Calculated properties

ωB97X-D3(BJ) gives the gas-phase proton-transfer reaction PtF6 + HCOOH → Pt(HCOO)F5 + HF a length of the reacting Pt–F bond in the first reactant of 1.82 Å, a Mayer's bond order for the reacting platinum-fluorine bond in the first-listed reactant of 0.93, a Pt Hirshfeld charge (first reactant) of 1.05 e, a length of the reacting H–O bond in the second reactant of 0.97 Å and a MBO(H–O) for the reacting bond in the second reactant of 0.95.
r2SCAN+rVV10 gives Ta(NMe2)5 adsorbed on bare monoclinic HfO2(001) (coverage 0.95 per nm², reacted: split into TaC8H24N4 (on Hf and O) and C2H6N (on Hf), 1 Ta-N bond opened) (remark: not checked against measurements; the clean slab may have lower forms; other products may be lower) a ΔE_ads, reactive, from the gas phase (exothermic < 0) of -3.04 eV.
LAK on r2SCAN geometries gives Si (Fd-3m) with Mn on 1.56% of the Si sites (7.7×10²⁰ cm⁻³) (periodic array of neutral dopants, at the undoped r2SCAN lattice, site symmetry -43m, no spin-orbit coupling) (remark: not checked against measurements; the valence band edge is ill-defined) a calculated centroid of the lowest majority-spin Mn-d-derived gap state relative to E_VBM of 0.41 eV, a calculated bottom of the lowest majority-spin Mn d level in the gap (above the valence band edge) of 0.16 eV, a calculated lowest majority-spin Mn d defect level in the band gap, top relative to the VBM of 0.78 eV, a fractional occupation of the lowest majority-channel Mn d level in the gap of 53 % and a share on Mn of the lowest majority-spin Mn d level in the gap of 32 %.
r2SCAN+rVV10 predicts that the reaction O-H* + Cu(hfac)(vtms) → O-Cu(vtms)* + Hhfac (first ligand exchange; vtms = vinyltrimethylsilane) on hydroxylated α-Al2O3(0001), with 15.3 bridging OH per nm² (A_cell = 1.37 nm²) has an outward dipole of the supercell after the reaction and removal of any gaseous by-product, minus that of the pre-reaction surface of 0.00 e Å.
HSE06//r2SCAN+rVV10 gives the reaction H(g) → H(surface) on initially unpassivated 4H-SiC(11-20) with 14.9 nm⁻² adsorbed H (1.07 nm² slab cell) (remark: r2SCAN+rVV10 missed its lab check on metals) an avg. reaction energy, zero to current coverage of -3.57 eV.
HSE06 ΔSCF on r2SCAN geometries predicts that an In atom (neighbours O at 2.12, 2.14, 2.18 and 2.20 Å; H at 1.84 Å; nearest metal Zn at 3.24 Å; 1.84 Å from the defect) at an O vacancy holding two H (charge 0; as two H on metals; the missing O was bonded to 3 In and 1 Zn; nearest metals Zn at 2.3 Å, In at 2.3 Å, In at 2.4 Å, In at 2.5 Å and In at 3.0 Å) in amorphous multicomponent oxide with In, Ga and Zn cations in a mole ratio of 1:3:6 (remark: not checked against measurements; a learned potential made the glass) has an In 3d XPS binding energy shift vs. the mean over In atoms in the defect-free film of 0.42 eV.
transition-state theory on rev-vdW-DF2 with r2SCAN+rVV10's prefactor gives Al_1 on bare monoclinic ZrO2(-111) (remark: the same calculation in r2SCAN+rVV10 missed its lab check on barriers) a single-path hopping rate in the most favorable direction at 25 °C of 0.24 s⁻¹, a single-path hopping rate in the most favorable direction at 100 °C of 130 s⁻¹, a single-path hopping rate in the most favorable direction at 250 °C of 180000 s⁻¹ and a single-path hopping rate in the most favorable direction at 400 °C of 1e+07 s⁻¹.
DFT-r2SCAN gives a Sb atom occupying a Rh lattice site (Sb_Rh) in rhodium silicide (RhSi) (Pnma) (remark: not checked against measurements) a defect formation energy of dissolved Sb, chemical potentials fixed by bulk Sb and bulk Rh of 4.25 eV.